Calculated properties

1. Ta4N5 (space group I4/m), bound C–vacancy pair, with the vacancy on the N site,, energetically preferred N site, 5 Ta in the coordination shell of C: PBEsol on rescaled r2SCAN geometries (remark: not checked against measurements) binding energy Eb between the vacancy and the C interstitial (zero-point vibrations omitted, positive if binding is favourable) 4.58 eV, Eb(C–vacancy) for interstitial C (positive = bound, incl. r²SCAN ZPE) 4.60 eV
2. HfZrO4 (space group Pc), Al on Hf's site next to W on Hf's site, polar orthorhombic phase, Hf and Zr in alternate (001) planes, charge 0, spin 1/2, about C1 symmetry, nucleus: Hf with 7 O at 2.03 to 2.26 Å, 3.79 Å from the atom with the most spin: DFT-HSE06 (remark: hardly checked against measurements for such a metal; the isotropic part lacks core polarization) A_iso(¹⁷⁷Hf) 3.21 MHz, dipolar ¹⁷⁷Hf hyperfine coupling constant T (A∥ = a_iso + 2T) 0.34 MHz
3. interstitial O defect in the near-interface region of an amorphous HfO2/monolayer MoS2 stack, 0.1 Å into the monolayer MoS2 from interface 1, bonded to 1 S at charge 0, bonded to 1 H + 1 Hf at charge -2, Fermi level at the VBM of monolayer MoS2, against O2 molecules: HISS (remark: one site in one model; the defect moves or rebonds away from this site; not checked against measurements) ΔHf (q = -2) 2.76 eV
4. diamond cubic silicon, nearest-neighbor F_i–Se_Si pair, charge 0, spin 1/2, about Cs symmetry, nucleus: Si with 1 F at 1.62 Å and 3 Si at 2.32 to 2.33 Å, 4.44 Å from the atom with the most spin: DD-PBE0 on HSE06 geometries (remark: probably depends on the cell's size; sensitive to the k-mesh; the isotropic part lacks core polarization) Si-29 contact hyperfine constant -15.4 MHz, b(²⁹Si) (A∥ = a + 2b) -1.31 MHz
5. SiH3CH3 adsorbed on Si-terminated NiSi2(111) precovered with 7.8 CO per nm², 1.15 nm² cell: r2SCAN+rVV10//rev-vdW-DF2 (remark: the same calculation in rev-vdW-DF2 missed its lab check on clean surfaces; an adsorbed state may be short-lived; the layer has a lower arrangement that the search missed; the layer is metastable) adsorption energy (negative values indicate binding) -0.38 eV, change in adsorption energy relative to the clean surface (positive = weaker binding) -0.11 eV
6. W (space group Pm-3n), dissolved Ni: PBEsol on r2SCAN geometries (remark: the same calculation in r2SCAN missed its lab check) activation energy for interstitial diffusion at equilibrium, referenced to the most stable site 4.81 eV
7. beta-gallium oxide, nearest-neighbor S_O–Li_Ga pair, charge +1, spin 1/2, on the Ga site with 4 O at a mean 1.84 Å and the O site with 3 Ga at a mean 1.91 Å, about C1 symmetry, nucleus: Ga with 5 O at 1.93 to 2.07 Å and 1 S at 2.38 Å, 2.38 Å from the atom with the most spin: r2SCAN on HSE06 geometries (remark: this charge is never the stable one; the isotropic part lacks core polarization; in a test radical the isotropic part was over 25% off the all-electron value) A_iso(⁶⁹Ga) -65.5 MHz, anisotropic part (A∥ − a_iso)/2 of the ⁶⁹Ga hyperfine interaction -1.71 MHz
8. bilayer of PtSSe (S-Pt-Se from the bottom) on PtSSe (Se-Pt-S from the bottom) in AcB CbA stacking, stacking order: bottom → top, anions: uppercase: rev-vdW-DF2 with spin-orbit coupling (remark: not checked against measurements) VBM relative to the vacuum level above (at 0.25 of the way from Γ to K) -5.280 eV, share of the VBM partial charge density in layer 1 from the bottom 50 %, share of the VBM partial charge density in layer 2 from the bottom 50 %, energy of the conduction band bottom at 0.50 of the Γ-to-M distance, measured from the vacuum level above -4.494 eV, layer-projected weight of the conduction band minimum (CBM) on layer 1 from the bottom 50 %, layer-projected weight of the conduction band minimum (CBM) on layer 2 from the bottom 50 %
9. reconstructed variant of F-bearing amorphous Al2O3, one impact of a neutral 50 eV Ar atom, along the surface normal, aimed 0.1 Å off the outermost atom (F), line of flight 0.07 Å from F located 1.3 Å above the top and 0.98 Å from Al at the top, substrate at 0 K: r2SCAN+rVV10 on r2SCAN geometries (remark: not checked against measurements; one trajectory, not a mean; a learned potential made the glass) residual energy change ΔE (relaxed slab and departed species at rest minus unperturbed slab and free projectile) 1.21 eV
10. gas-phase oxygen transfer Rh(acac)(cod) + N2O → RhO(acac)(cod) + N2, acac: acetylacetonate, cod: 1,5-cyclooctadiene: transition-state theory with Eckart tunneling on r2SCAN-D4//ωB97X-D3(BJ) (remark: the same calculation in ωB97M-V missed its lab check on rates; needs a change of spin, so may be far slower; a far lower saddle may exist) log10 of the HPL rate coefficient (cm³ molecule⁻¹ s⁻¹) on the triplet PES at 100 °C -34.5, log10 of the HPL rate coefficient (cm³ molecule⁻¹ s⁻¹) on the triplet PES at 200 °C -29.9, log10 of the HPL rate coefficient (cm³ molecule⁻¹ s⁻¹) on the triplet PES at 300 °C -26.9, log10 of the HPL rate coefficient (cm³ molecule⁻¹ s⁻¹) on the triplet PES at 400 °C -24.7
11. O monovacancy next to 2 Al substituted for 2 Hf near the interface of amorphous SiO2 capped with amorphous HfO2, in the amorphous HfO2, 1.2 Å away from interface 1: DFT-HSE06 (remark: one site in one model; a nearby site is lower; a lower state of another sort isn't counted; a lower structure may be missing; includes a wider rearrangement of the stack; a hybrid's energy for a metal is a doubtful reference; not checked against measurements) passivation reaction energy (negative if exothermic) exchanging atoms with fcc Al and hcp Hf (Fermi level at mid-gap of amorphous HfO2) 2.15 eV
12. titanium nitride(1 1 1) (space group Fm-3m), one face of a slab cut with steps, 17.1 Å thick, lateral cell 5.98 by 5.98 Å, included angle 60°, N lying 2.15 Å under that face's outermost atom: DFT-r2SCAN (remark: r2SCAN probably overstates the clean faces' magnetism) q_Bader -1.73 e, shortest N-Ti interatomic distance 2.007 angstrom